Computed values

Y6SbTe3S2 (C2/m, monoclinic), V_Y^{0} defect (site 1 of 2), 36-atom cell, from the pure elements by r2SCAN+SOC (remark: doubtful: it includes the strain energy of another functional's geometry) -> ΔEf 1.19 eV
BaSrRhGe (R3m), neutral Ba vacancy, 28-atom cell, from the pure elements by PET-OMAD-S (machine-learned potential) -> ΔEf 1.67 eV
Ni4Sc3P4 (C2/m, monoclinic), V_P^{0} defect (9-fold site), 33-atom cell, from the pure elements by HSE06 (remark: doubtful: it includes the strain energy of another functional's geometry) -> ΔEf 3.21 eV
Al6CuAg (Fm-3m, cubic), V_Al^{0} defect, 32-atom cell, from the pure elements by HSE06 (remark: doubtful: it includes the strain energy of another functional's geometry) -> ΔEf 0.31 eV
CaMg8Cu4 (C2/m), neutral Mg vacancy (12-fold site), 26-atom cell, from the pure elements by r²SCAN -> ΔEf 1.00 eV
Mg2HgZn3Te6 (P3m1), neutral Zn-on-Mg antisite (site 2 of 2), 36-atom cell, from the pure elements by vdW-DF-cx (remark: doubtful: it includes the strain energy of another functional's geometry) -> ΔEf 1.19 eV
Mo3Ti5C2N2 (C2, monoclinic), V_Mo^{0} defect (next to 1 C and 2 N), 36-atom cell, from the pure elements by PET-OMAD-S (machine-learned potential) -> ΔEf 2.90 eV
Al4Cu2Ag (R-3m, rhombohedral), V_Cu^{0} defect, 28-atom cell, from the pure elements by HSE06 (remark: doubtful: it includes the strain energy of another functional's geometry) -> ΔEf 0.90 eV
CrTa2B6 (P6/mmm, hexagonal), V_Cr^{0} defect, 36-atom cell, from the pure elements by GGA-PBEsol -> ΔEf 0.50 eV
Ta2HfV2C5 (R3m, rhombohedral), Vac_V^{0} defect (site 1 of 2), 40-atom cell, from the pure elements by HSE06 (remark: doubtful: it includes the strain energy of another functional's geometry) -> ΔEf 5.01 eV
NbHf4TiC6 (P3m1, trigonal), V_C^{0} defect (site 4 of 6), 48-atom cell, from the pure elements by GGA-PBEsol -> ΔEf 1.08 eV
TaNb6Pd (I4/mmm), neutral Pd-on-Ta antisite, 32-atom cell, from the pure elements by optB88-vdW (remark: doubtful: it includes the strain energy of another functional's geometry) -> ΔEf -0.58 eV
CoTiSr4O8 (Cmmm, orthorhombic), O_i^{0} defect, 28-atom cell, from the pure elements by HSE06 -> ΔEf 0.97 eV
Pd3Pt4Mn (I4/mmm, tetragonal), V_Mn^{0} defect, 32-atom cell, from the pure elements by GGA-PBEsol -> ΔEf 2.26 eV
Hf2Pt2S3Se5 (P3m1), neutral O interstitial, 48-atom cell, from the pure elements by r2SCAN+D3(BJ) -> ΔEf -1.28 eV
SnCsF2Br (Cm, monoclinic), Li_i^{0} defect, 35-atom cell, from the pure elements by AM05 (remark: doubtful: it includes the strain energy of another functional's geometry) -> ΔEf -0.56 eV
Zn5Hg2Te7 (R3m, rhombohedral), V_Hg^{0} defect (site 1 of 2), 42-atom cell, from the pure elements by r2SCAN+D3(BJ)-ATM (remark: doubtful: it includes the strain energy of another functional's geometry) -> ΔEf 1.41 eV
ordered Na0.8Li0.2I (R-3m, rhombohedral), V_I^{0} defect (site 1 of 3), 30-atom cell, from the pure elements by MACE-MPA-0 (machine-learned potential) -> ΔEf 2.76 eV
GaRh3La2Si4 (P-4m2, tetragonal), V_Si^{0} defect (site 1 of 3), 30-atom cell, from the pure elements by GGA-PBEsol -> ΔEf 2.16 eV
YSc2O4 (Cmcm), neutral Sc-on-Y antisite, 42-atom cell, from the pure elements by HSE06 (remark: doubtful: it includes the strain energy of another functional's geometry) -> ΔEf 0.25 eV
Sn2Au3Ca2 (C2/m, monoclinic), Sn_Au^{0} defect (11-fold site), 42-atom cell, from the pure elements by GAM (remark: doubtful: it includes the strain energy of another functional's geometry) -> ΔEf 1.31 eV
AlFeLa2O6 (R-3, rhombohedral), H_i^{0} defect, 40-atom cell, from the pure elements by HSE06 (remark: not the ground state; doubtful: it includes the strain energy of another functional's geometry) -> ΔEf 1.42 eV
ZnCd5S3Se3 (Pm, monoclinic), V_Cd^{0} defect (site 4 of 5), 24-atom cell, from the pure elements by AM05 (remark: doubtful: it includes the strain energy of another functional's geometry) -> ΔEf 3.47 eV
AlPdMg5 (P4/mmm, tetragonal), V_Al^{0} defect, 56-atom cell, from the pure elements by HSE06 (remark: doubtful: it includes the strain energy of another functional's geometry) -> ΔEf 0.84 eV